DFT results

Crystal & Symmetry & Method & Mean atomic volume [Å³ per atom] \\
\hline
Ir1 Y2 & Pnnm & r²SCAN & 28.7 \\
Ba1 C1 N2 & R-3m & r²SCAN+rVV10 & 16.1 \\
Cu2 La1 O8 Sr3 & Amm2 & r²SCAN & 13.0 \\
Cd1 Cu15 La1 O64 Sr39 & C2 & r²SCAN+U & 14.3 \\